DFT results

Formula  Space group  System  Method  Remark  E_f [eV]
ZnAs2 (zinc diarsenide)  No. 98  neutral As on the Zn site, 24-atom host supercell, Zn-rich regime  DFT-LDA  doubtful  1.7
Ge6SSe4Te  P3m1  neutral Te vacancy, 48-atom cell, from the pure elements  rev-vdW-DF2  doubtful: it includes the strain energy of another functional's geometry  2.4
Ba8AgAs5  No. 82  neutral Ag on the As site (site 1 of 2), 28-atom cell, μi = μi(pure element)  HSE06 hybrid DFT  doubtful: it includes the strain energy of another functional's geometry  3.3
ordered YPt2In0.5Ga1.5  No. 115  neutral Pt vacancy (site 3 of 3), 30-atom cell, μi = μi(pure element)  r2SCAN meta-GGA  -  1.9
WSeTe  Pmmn  neutral Te vacancy, 24-atom cell, from the pure elements  r2SCAN meta-GGA  doubtful: it includes the strain energy of another functional's geometry  2.7
Zr2TiVS8  No. 164  neutral Ti on the Zr site, 36-atom cell, μi = μi(pure element)  rVV10  doubtful: the cells may differ in a second way, such as a distortion that only some of them made, so their differences needn't come from the stated change  0.6
Ba2PbRuO6  No. 87  neutral Pb on the Ba site, 30-atom cell, μi = μi(pure element)  r2SCAN+rVV10  doubtful: it includes the strain energy of another functional's geometry  4.5
Nb4AlC2As  No. 187  neutral native Al interstitial, 32-atom cell, μi = μi(pure element)  LAK  doubtful: it includes the strain energy of another functional's geometry  1.2
InAl4As2Sb3  Cm  neutral Al vacancy (site 4 of 4), 30-atom cell, from the pure elements  PET-OMAD-S (machine-learned potential)  -  2.5
Ca2IrPd3Ga4  No. 115  neutral native Ir interstitial, 30-atom cell, μi = μi(pure element)  optB88-vdW  doubtful: it includes the strain energy of another functional's geometry  1.3
ordered SnS0.75SeTe0.25  No. 6  neutral S on the Se site (site 2 of 4), 24-atom cell, μi = μi(pure element)  rVV10  -  -0.3
Sr2Rh4InAs3  P-4m2  neutral Rh vacancy (site 2 of 3), 30-atom cell, from the pure elements  optB86b-vdW  doubtful: it includes the strain energy of another functional's geometry  1.2
TaWMo2S8  No. 6  neutral W on the Mo site (site 2 of 2), 24-atom cell, μi = μi(pure element)  MS-B86bl  doubtful: it includes the strain energy of another functional's geometry  0.2
ordered Ga0.75Al1.25NP  No. 6  neutral Ga vacancy (next to 3 N), 32-atom cell, μi = μi(pure element)  DFT (PBEsol)  -  3.5
HfZrBi  No. 107  neutral Zr on the Bi site, 27-atom cell, μi = μi(pure element)  PET-MAD-S 1.6 (machine-learned potential)  -  1.0
CaCo3B2  P6/mmm  neutral B vacancy, 36-atom cell, from the pure elements  PET-OMat-S (machine-learned potential)  -  2.0
Hf4TaC5  R-3m  neutral Ta-on-Hf antisite (site 1 of 2), 30-atom cell, from the pure elements  revTPSS  doubtful: it includes the strain energy of another functional's geometry  0.6
Ta2Ru3IrAl2  No. 99  neutral Ta vacancy (8-fold site), 32-atom cell, μi = μi(pure element)  r2SCAN meta-GGA  -  3.1
TiGaAl  No. 141  neutral Ti on the Ga site, 24-atom cell, μi = μi(pure element)  PET-OMAD-S (machine-learned potential)  -  0.5
Cd5Zn2S7  Cm  neutral Zn vacancy (site 2 of 2), 28-atom cell, from the pure elements  HSE06 hybrid DFT  doubtful: it includes the strain energy of another functional's geometry  5.3
SrRuSi3  No. 107  neutral Si vacancy (4-fold site), 25-atom cell, μi = μi(pure element)  DFT (PBEsol)  -  2.4
Hf4Zr4CN7  No. 8  neutral Zr vacancy (site 3 of 4), 48-atom cell, μi = μi(pure element)  HSE06 hybrid DFT  doubtful: it includes the strain energy of another functional's geometry  2.7
CsAg3F6  No. 1  neutral native Ag interstitial, 30-atom cell, μi = μi(pure element)  DFT (PBEsol)  doubtful  0.3
Ca3Pt2Ni7  No. 166  neutral Ni vacancy (7-fold site), 36-atom cell, μi = μi(pure element)  HSE06 hybrid DFT  doubtful: it includes the strain energy of another functional's geometry  1.2